First-principles data

MACE-MPA-0 (machine-learned potential) gives ScLuO$_{3}$ (space group R3c, rhombohedral) a total energy with respect to the R32-ordered phase of -12.56 meV atom⁻¹.